Calculated properties

Compound & Symmetry & System & Functional & Remark & Result \\
\hline
clean InP(110) & - & reaction As(CH3)3(g) → As(CH3)2* + CH3* (dissociative adsorption; As(CH3)2 goes to the P atom and CH3 to the In atom) at two bonded surface atoms (bare In and bare P), 1.47 nm² cell & r²SCAN+rVV10 & its k-points omit Γ, so the gap may be too wide & slab HOMO energy vs. vacuum before reaction -5.61 eV; slab LUMO energy relative to vacuum before the reaction step -3.66 eV \\
surface reaction CH$_2$CC(O)O(ads) + O(ads) → CHCC(O)O(ads) + OH(ads) on Ir(100) & - & - & rev-vdW-DF2 & this method missed its lab check & activation energy E$_a$ (reference: reactants adsorbed separately) 1.06 eV \\
In-Ga-Zn oxide (amorphous, 2:1:1 metal atomic ratio) & - & Zn atom (neighbours O at 1.94, 1.96, 1.98 and 2.01 Å; nearest metal Zn at 2.77 Å), defect-free, quenched sample 8 & r²SCAN ΔSCF & not checked against measurements; a learned potential made the glass & core-electron binding energy shift ΔCEBE of Zn 2p from the Zn mean in the defect-free film -0.34 eV \\
SiI$_3$N(CH$_3$)$_2$ adsorbed on the Si-terminated HfSi(210) surface (b < c < a) & - & - & r²SCAN+rVV10//rev-vdW-DF2 & the same calculation in rev-vdW-DF2 missed its lab check; an adsorbate has partly split; some starts fell apart, so it may be short-lived & binding energy to the surface (negative if bound) -2.47 eV; formation energy, gas references CH$_4$, NH$_3$, SiH$_4$, HI and H$_2$ -3.00 eV \\
gas-phase dissociative ionization e⁻ + BCl2(hmds) → BCl(hmds) + Cl⁺ + 2 e⁻ & - & hmds: bis(trimethylsilyl)amido & r²SCAN-D4//ωB97X-D3(BJ) & not checked against measurements & minimum energy thermochemically required for the reaction at 0 K 17.81 eV \\
H:Si$_{0.5}$Ge$_{0.5}$(100)-2×1 (two H per dimer, one on each atom) & - & reaction Si-H* + InMe3 → Si-InMe2* + CH4 (ligand exchange on a hydrogen-ended surface), 1.22 nm² cell & transition-state theory on rev-vdW-DF2//r²SCAN+rVV10 & not checked against measurements; one random arrangement of the alloy & base-10 logarithm of the per-site rate (s⁻¹, per free site) of barrier crossing from the gas at 1 Torr and 100 °C -8.2; base-10 logarithm of the per-site rate (s⁻¹, per free site) of barrier crossing from the gas at 1 Torr and 200 °C -6.5; base-10 logarithm of the per-site rate (s⁻¹, per free site) of barrier crossing from the gas at 1 Torr and 300 °C -5.4; base-10 logarithm of the per-site rate (s⁻¹, per free site) of barrier crossing from the gas at 1 Torr and 400 °C -4.5; log10 of the rate coefficient in s⁻¹ for crossing the barrier out of the adsorbed state at 100 °C -0.9; log10 of the rate coefficient in s⁻¹ for crossing the barrier out of the adsorbed state at 200 °C 2.0 \\
reaction in which HF, acting with HCl, splits the Si–O bond of Si(CH$_3$)$_2$(OH)–OSiH$_3$ (a cluster model of a low-dielectric-constant organosilicate) in water & - & 3 further explicit waters, etchant at 1 mol/L, its parts already together, an alternative to the lowest path found, associative path & ωB97M-V/SMD//B3LYP-D4 & this method missed its lab check & ΔG‡(25 °C, largest rise from reactants or any earlier minimum) 63.9 kJ mol⁻¹ \\
the gas-phase oxidative addition Rh(CH2CHCH2)(CO)2 + PH3 → RhH(CH2CHCH2)(PH2)(CO)2 & - & - & r²SCAN-D4//ωB97X-D3(BJ) & the same calculation in ωB97M-V missed its lab check on activation energies; part of the path wasn't followed, so the barrier may be higher & singlet TS enthalpy at 298 K with respect to the isolated reactants 29.2 kJ mol⁻¹ \\
parallel bilayer of ZnBr$_2$ in the CdI$_2$ structure on SnSe$_2$, stacking AbC–AbC & - & sites lettered from the bottom, anions in capitals, strained to a common lattice & r²SCAN+rVV10 & not checked against measurements; rough, as the fitted sliding curve is poor & interlayer shear frequency ω$_S$ in the rigid-layer model 13.8 cm⁻¹ \\
amorphous In-Ga mixed oxide with a molar In-to-Ga ratio of 1:5 & - & H atom (neighbours In at 1.68 Å (which has 4 O), Ga at 2.17 Å (3 O); nearest O at 2.46 and 2.49 Å) at an O vacancy holding one H (charge -1; as H on metal; the missing O was bonded to 1 In and 2 Ga; nearest metals Ga at 1.4 Å, Ga at 1.6 Å, In at 2.4 Å, Ga at 2.8 Å and Ga at 3.4 Å) & LAK on r²SCAN geometries & such values missed their lab check, which had only other elements; a learned potential made the glass; metals trap two of the electrons, and in HSE06 such forms are almost never as stable as charge +1 & C_Q (e²qQ/h) of ²H 0.079 MHz; quadrupolar asymmetry 0.18 \\
substrate-free Hf$_{0.5}$Zr$_{0.5}$O$_2$ film 8 cation layers thick, cut parallel to the (011) plane of the monoclinic P21/c crystal & - & Hf and Zr in alternate planes, with 3 NH3 taken up on each face per 38 Å² cell & r²SCAN+rVV10 & not checked against measurements; sensitive to the arrangement of H & average cation–NH$_2$ bond length for NH$_2$ coordinated to 2 cations on the higher-vacuum-level face 2.26 Å; average Bader charge of NH$_2$ bonded to 2 cations on the surface with the higher vacuum level -0.63 e; average bond length of 1-fold cation-coordinated NH$_3$ at the termination with the higher vacuum level 2.43 Å; mean Bader charge on NH$_3$ coordinated to 1 cation on the higher-vacuum-level side 0.04 e; average bond length of 3-fold coordinated O at the surface with the higher vacuum level 2.12 Å; mean QTAIM charge of O coordinated by 3 cations at the surface with the higher vacuum level -1.32 e \\
initially bare GaN(10-10), after replacing 2 N by 3 O at 2.0 places per nm² & - & reaction 2 N(surface) + 3/2 O2(g) → 3 O(surface) + N2(g), 0.99 nm² cell & r²SCAN+rVV10 & not checked against measurements & avg. reaction energy, zero to current coverage -8.73 eV \\
alpha-quartz SiO2 & P3221 & S on O's site next to Zr on Si's site, charge +2, atom: S with 1 O at 1.78 Å, 1 Si at 2.15 Å and 1 Zr at 3.02 Å, part of the defect & r²SCAN ΔSCF & such values missed their lab check, which had only other elements & S 2p BE shift referenced to the sulfur-on-oxygen defect with charge 0 3.60 eV; initial-state term of ΔE$_B$(S 2p) (reference: S on the O site, defect charge 0) 3.66 eV; final-state relaxation contribution to the S 2p BE shift (reference: S on the O sublattice at charge 0) -0.06 eV \\
Ta$_3$N$_5$ with an amorphous structure & - & reaction Ta-N + HCl → Ta-Cl + H-N of one molecule with one Ta-N bond, at one 1.94 Å bond picked for a low product, with the attacked Ta bonded to 5 N, and the leaving N to 3 Ta at angles of 100° and 102° to the bond, in the product & r²SCAN+rVV10 & a learned potential made the glass; other bonds change too; the molecule falls apart with no barrier; the attacked bond doesn't fully break & net Bader charge of the tantalum atom under attack 2.62 e; q$_{Bader}$(leaving N) -1.48 e; QTAIM charge of the molecule's Cl atom -0.70 e; q$_{Bader}$(transferred H) 0.46 e \\
gallium-doped wurtzite ZnO (12.5% of the cation sites) with 6.25% compensating cation vacancies & - & stress-free, one quasi-random Zn39Ga6O48 cell, lowest unconstrained path found for polarization reversal in 48 formula units & HSE06 on r²SCAN+rVV10 geometries & - & calculated electronic band gap (at the transition state) 2.48 eV \\
amorphous In2O3 & - & one H2O molecule, at one cell's lowest site, centred 1 Å from the nearest atom of the undisturbed glass, closest contact H to O 1.32 Å, at rest & r²SCAN+rVV10 & a learned potential made the glass; bonds of the glass change; for the intact gas, which may also react with the glass & QTAIM charge of the molecule -0.04 e; maximum intramolecular bond distance 1.058 Å; largest shift in position of a host atom 1.41 Å; host strain energy 1.16 eV; strain energy still stored in the matrix after removal of the gas species 0.41 eV \\